First-principles data

With DFT-PBEsol, we obtain for PdSiTi in Pnma a ΔE_f of -0.93 eV/atom.
Calculations on Cu2I4Mg in Cmmm with DFT-r2SCAN yield a lowest optical phonon frequency at Γ (imaginary shown as negative) of -70.51 cm^-1.
With DFT-PBEsol, we obtain for Co3Ge3PdSi in Cm (-1.6% biaxial strain in the (100) plane) a D(E) averaged from about 0.2 eV below to about 0.2 eV above E_F of 0.508 states/eV per atom, a ΔE vs. the undeformed cell of 4.514 meV/atom and a mean biaxial stress (tension positive) of -3.557 GPa.
Calculations on FeMn2Nb in P4/mmm with DFT-PBEsol yield an elastic constant C12 of 182.9 GPa, an elastic constant C13 of 170.2 GPa, an elastic constant C33 of 370.3 GPa, an elastic constant C44 of 74.19 GPa, a highest spin moment of any atom of 2.057 μB and a magneto-crystalline anisotropy energy per atom (positive values indicate an easy axis) of -0.106 meV/atom.